When Rb6ICl5 (P-62m) is calculated with r2SCAN+rVV10, the energy of mixing from RbI and RbCl in the P63/mmc structure is 14.52 meV/atom.